| Crystal | Space group | Case | Theory | Remark | Result |
|---|---|---|---|---|---|
| CH3CH2OH adsorbed on Ru(0001) precovered with 4.9 C2H5 per nm² | - | 1.02 nm² cell | rev-vdW-DF2 | the layer has a lower arrangement that the search missed; the search may have missed a lower arrangement of the layer | Bader charge on the adsorbate (net) -0.01 e; adsorption-induced work function change -0.31 eV; highest harmonic vibrational frequency of the adsorbate 3314 cm⁻¹ |
| α-aluminium oxide | R-3c | Al-site Os, charge +3, spin 1, about C1 symmetry, nucleus: Al with 6 O at 1.78 to 2.17 Å, 2.92 Å from the atom with the most spin | DFT-HSE06 | the isotropic part lacks core polarization | smallest-magnitude principal value of the ²⁷Al hyperfine tensor 4.86 MHz; intermediate-magnitude principal component of A(²⁷Al) 5.06 MHz; aluminum-27 A-tensor principal value with the largest magnitude 8.31 MHz |
| α-PdCl2(110) surface | - | reaction Pd(CF3COO)2* → Pd vacancy + Pd(CF3COO)2(g) at a top Pd atom (originally bonded to 4 Cl), surface area of 1.55 nm² per cell | RPBE//r2SCAN+rVV10 | not checked against measurements | energy change on desorption of the etch product 1.15 eV |
| wurtzite GaN | P63mc | Mg on Ga's site next to S on N's site, charge 0, atom: Ga with 3 N at 1.91 to 1.92 Å and 1 S at 2.23 Å, 2.2 Å from the defect | HSE06 ΔSCF on r2SCAN geometries | such values missed their lab check, which had only other elements | EB(Ga 2p) − EB(Ga 2p, perfect crystal) 0.34 eV |
| lone Bi adatom on the H-terminated diamond(111) surface, one H per top-layer C atom | - | - | DFT-PBEsol | the same calculation in r2SCAN+rVV10 missed its lab check on barriers; a barrier under about 0.01 eV isn't resolved | adatom migration barrier for hopping in the most favourable direction 0.001 eV |
| non-crystalline Al2O3 layer over a non-crystalline InGa3Zn2O8 underlayer | - | In atom (bonded to 6 O at 2.06 to 2.41 Å; 2.3 Å from the defect's centre; 5.4 Å into the amorphous InGa3Zn2O8 from the other interface) at an O vacancy (charge 0; 6.5 Å into the amorphous InGa3Zn2O8 from the interface) in a stack | PBEsol ΔSCF on HSE06 geometries | atoms' shifts narrowly missed their lab check; one small model of the interface | In 3d core-level shift relative to the same atom in the defect-free structure 0.07 eV; initial-state In 3d binding energy shift relative to the same atom in the defect-free structure 0.29 eV; final-state contribution to the In 3d core-level shift relative to the same atom without the defect -0.22 eV |
| Zn2SnO4 | P4122 | Ir on Zn's site, on the 4a site with 6 O neighbours at a mean 2.13 Å | DFT-HSE06 | - | most positive stable charge state 3 e; lowest charge state that is stable 0.00 e |
| Si (elemental silicon) | - | substitutional Br, charge state +1 | PBEsol (partly with r2SCAN force constants) + T-matrix | not checked against measurements; rough, as its electronic state depends on the k-points | lowest-lying phonon scattering resonance frequency, phase-shift derived, sharp or broad 2.0 THz |
| Ni atom inserted into amorphous SiBCN containing 8% H | - | defect charge +1, EF at mid-gap, mean over cells (lowest-energy site in each) | r2SCAN+rVV10 on r2SCAN geometries | not checked against measurements; the glass is a bond-switching model; the guest binds to a flaw of the glass in some cells; charge or spin leaves the guest in some cells; the glass settled further in some cells | solution energy with bulk nickel as the reference state 0.63 eV; dissolution energy with respect to a free Ni atom -4.22 eV |
| GaAs (gallium monoarsenide) | - | Cu–N defect pair (Cu_{Ga}–N_{As}), charge -2, C3v symmetry, local vibrational mode: the highest of 2, 2-fold degenerate | DFT-r2SCAN | - | vibrational frequency in the harmonic approximation 527 cm⁻¹; harmonic frequency calculated in the 64-atom host supercell with one k-point 526 cm⁻¹; harmonic frequency ω with nitrogen-15 substituted for the defect's nitrogen-14 atom 510 cm⁻¹ |
| hydroxylated rutile-phase SnO2(110) with 4.7 on-top OH and 4.7 bridging OH per square nanometre | - | surface O atom (bonded to 3 Sn, and to Zn of the adsorbate; 2.1 Å below the adsorbate-free surface's top heavy atom) beside the adsorbed product of the step O-H* + O-ZnEt* → (O)2Zn* + C2H6 (earlier: ZnEt2 binds at O-H and loses Et as C2H6), adsorbed at a surface density of 0.78 × 10¹⁴ per cm² | r2SCAN+rVV10 | the product may have lower forms | minimum O–Sn bond length 2.08 angstrom; d_max(O–Sn) 2.19 angstrom; surface–adsorbate O–Zn bond length 2.17 angstrom |
| β-Ga2O3 | C2/m | N on O's site next to a vacancy of Ga, on the Ga site with 4 O neighbours at a mean 1.84 Å and the O site with 3 Ga neighbours at a mean 1.87 Å, net spin 2 μB at charge 0 and 1 μB at charge -1 | DFT-r2SCAN | one charge is never the lowest (negative U); the host also self-traps holes; from an extrapolated curve; such barriers missed their lab check, and real ones can be far lower | classical h⁺ capture barrier (CCD curve crossing, q_initial = -1) 0.12 eV |
| bare bixbyite Y2O3(111) | - | O atom (in C5HF6O2; bonded to C, and to Y of the surface) of reacted hexafluoroacetylacetone (enol) (split into C5HF6O2 (on Y) and H (on O)), coverage 0.52 per nm² | HSE06 ΔSCF on r2SCAN+rVV10 geometries | its lab check passed, but had no case like this; other products may be lower; less sure, as electrons probably drifted into a level that the hole pulls down | O 1s BE (vs. E_vac of the adsorbate-free surface, one-point calibration to experiment) 537.37 eV; O 1s chemical shift referenced to the substrate's own O 1s line 3.62 eV |
| amorphous gallium zinc oxide with an atomic Ga:Zn ratio of 1:5 | - | Zn atom (bonded to 4 O at 1.87 to 2.12 Å), quenched, defect-free, sample ID 7 | HSE06 on r2SCAN geometries | such values missed their lab check; a learned potential made the glass | nuclear quadrupole coupling constant C_Q of ⁶⁷Zn 25.7 MHz |
| rupture of the Hf–N bond of HfF3-NHHf(OH)3 (a molecular model of the oxidised surface of hafnium nitride) by the HF2⁻ anion in water | - | 3 extra explicit H2O, [etchant] = 1 M, incoming ligand coordinates to the metal first | r2SCAN-D4/SMD//B3LYP-D4 | this method missed its lab check; the metal has fewer neighbors than in many solids, so may react far more easily than its film; the metal may hold too few waters; ωB97M-V's barriers on metals are below measured ones; forms with a further bridge, which can be much lower, were left out | largest free energy barrier at 25 °C measured from the reactants or any preceding minimum 63.7 kJ/mol; per-bond log10 TST rate (rate in s⁻¹) for 1 M etchant at T = 25 °C 1.6 |
| SiH3(NiPr2)/monoclinic HfO2(001) adsorption system, bare surface | - | non-dissociative adsorption, θ = 0.95 nm⁻² | HSE06-D3//r2SCAN+rVV10 | not checked against measurements; the surface is metastable, as it has a lower form; at best metastable, as a reacted form is lower in r2SCAN+rVV10; a bond of the surface opens | adsorbate binding energy Eb (more negative = stronger binding) -2.55 eV |
| non-crystalline In–Ga–Zn oxide with [In]:[Ga]:[Zn] = 4:1:1 | - | O atom (neighbours Ga at 1.89 Å (which has 4 O), Ga at 1.89 Å (4 O), In at 2.27 Å (5 O), In at 2.28 Å (6 O); 2.49 Å from the defect) at an O vacancy (charge +2; the missing O was bonded to 3 In and 1 Ga; nearest metals Ga at 2.3 Å, In at 2.6 Å, In at 2.6 Å, In at 2.6 Å and Zn at 2.7 Å), 1 eV broadening, energies calibrated against the measured ZnO peak | r2SCAN with a full core hole | not checked against measurements; a learned potential made the glass | X-ray absorption cross-section σ at O K-edge peak 1 of 2 1.13 Mb; peak absorption cross section at the oxygen K edge (2nd peak out of 2) 1.05 Mb |
| zinc blende ZnS doped with 8.33% Cd on the cation sites | - | fully relaxed, single Zn44Cd4S48 SQS | DFT-r2SCAN | not checked against measurements | a-axis length 5.429 angstrom |
| OH-saturated 4H-SiC(0001), each outermost Si carrying one OH | - | ordered monolayer of the aminosilane C16H34F3NSi (O-H* + R-SiMe2(NMe2) → O-SiMe2R* + HNMe2, R = 12,12,12-trifluorododecyl), 2.44 molecules/nm², 1 per cell | rev-vdW-DF2 | this kind of calculation missed its lab check; on the hexagonally stacked one of this polytype's two terraces | monolayer thickness d between the uppermost atoms of the uncoated substrate and of the molecules, neglecting H 10.4 angstrom |
| COOH adsorbed on Mo(110) precovered with 1.1 PhMe per nm² | - | 1.75 nm² cell | rev-vdW-DF2 | this method missed its lab check on clean surfaces | ΔEf (vs. H2O(g), CH4(g), H2(g)) 0.52 eV |
| amorphous In-Ga-Zn oxide (In:Ga:Zn = 3:1:1) | - | In atom (bonded to 6 O at 2.10 to 2.31 Å), defect-free, quenched sample 8 | DFT-r2SCAN | such values missed their lab check, which had only other elements; a learned potential made the glass | ¹¹⁵In quadrupolar coupling constant C_Q -240 MHz; asymmetry parameter η of the electric field gradient tensor 0.41 |
| the gas-phase protolysis ScBr2I + HI → ScBrI2 + HBr | - | - | PBE0-D3(BJ)//ωB97X-D3(BJ) | the same calculation in ωB97M-V missed its lab check on transition metals' reaction enthalpies | heat of reaction ΔH at 298 K 10.2 kJ/mol |
| monolayer MoS2 capped with amorphous HfO2 | - | O atom (bonded to 1 O at 1.46 Å and 2 Hf at 2.25 to 2.26 Å; 0.0 Å from the defect's centre; 1.5 Å into the amorphous HfO2 from the interface) at an O dangling bond (backed by three Hf) (charge +1; 1.5 Å into the amorphous HfO2 from the interface) in a stack | HSE06 ΔSCF on HSE06+D3(BJ) geometries | atoms' shifts narrowly missed their lab check; one small model of the interface; the defect has rebonded away from its first site | O 1s CLS vs. mean BE inside defect-free a-HfO2 2.81 eV |
| gas-phase dissociative ionization e⁻ + PhNMe2 → C7H8N⁺ (SMILES C[N]c1ccccc1) + CH3 + 2 e⁻ | - | parent molecule: N,N-dimethylaniline | CCSD(T)//ωB97X-D3(BJ) | - | thermochemical onset at 0 K 10.60 eV |
| WC | P-6m2 | Y on W's site, rich limits set by the pure elements or spontaneous vacancies, ignoring other compounds | DFT-r2SCAN | not checked against measurements; may not be converged with the cell's size | defect formation energy of dissolved Y, W-rich chemical potentials, bulk Y reference 4.08 eV; defect formation energy of dissolved Y, C-rich chemical potentials, bulk Y reference 3.62 eV |
| product complex of the gas-phase abstraction Cu(iPr-amd) + O → Cu(CH3CH(CH2)NC(CH3)NCH(CH3)CH3) + OH | - | triplet; iPr-amd: N,N'-diisopropylacetamidinate | ωB97M-V//ωB97X-D3(BJ) | not checked against measurements | enthalpy change from the free reactants at 298 K -283.6 kJ/mol |
| ligand redistribution InF3(g) + SiCl(CH3)3(g) → InClF2(g) + SiF(CH3)3(g) | - | - | CCSD(T)//ωB97X-D3(BJ) | not checked against measurements; its basis overbinds saddles with such heavy atoms, so the barrier is probably too low | 298 K activation enthalpy for the singlet channel measured from the separated-reactant asymptote -42.6 kJ/mol |
| Al(CH3)2 adsorbed on Al-terminated θ-CuAl2(001) precovered with 2.2 Me-amd per nm² | - | 1.83 nm² cell, Me-amd: N,N'-dimethylacetamidinate | optB88-vdW//rev-vdW-DF2 | the same calculation in rev-vdW-DF2 missed its lab check on clean surfaces; the layer has a lower arrangement that the search missed; the clean surface's cell may differ in width | adsorption energy difference from the bare surface (positive if weaker) -0.46 eV |
| reactant complex of the gas-phase protolysis Ni(tmeda)Cl2 + CH3CH(CH3)OH → Ni(CH3CH(CH3)O)(tmeda)Cl + HCl | - | triplet; tmeda: tetramethylethylenediamine | PBE0-D3(BJ)//ωB97X-D3(BJ) | not checked against measurements | enthalpy change from the free reactants at 298 K -57.8 kJ/mol |
| gaseous Zn(CH2tBu)Cl | - | name: chloro(neopentyl)zinc | binary-encounter-Bethe (BEB) theory on G0W0 levels//ωB97X-D3(BJ) | not checked against measurements | total electron impact ionisation cross-section at 100 eV 20.1 Å²; total electron impact ionisation cross-section at 200 eV 16.3 Å²; total electron impact ionisation cross-section at 500 eV 9.86 Å²; total electron impact ionisation cross-section at 1000 eV 6.10 Å² |
| beta-trisilicon tetranitride | - | Mg–Si defect pair (Mg_{Si}–Si_{N}), at the N site with 3 Si neighbors (average distance 1.73 Å), spin moment 1 μB in the +2 charge state and 0 μB in the +1 charge state, with the +2 charge state in a metastable structure | r2SCAN + one-dimensional multiphonon theory with HSE06 coupling | depends on where the coupling is taken; such values missed their lab check badly, and real capture can be far faster | σp (direct multiphonon, 300 K, q = +1) 5.1e-19 cm² |
| Th diffusion along the symmetrical [1-10] tilt boundary (Σ = 3, (112) boundary plane) in face-centred cubic Ir | - | - | RPBE | the same calculation in r2SCAN missed its lab check | activation energy for migration of the Th–vacancy pair on Ir sites along [1-10] 2.47 eV; activation energy for migration of the Th–vacancy pair on Ir sites along [11-1] 3.29 eV |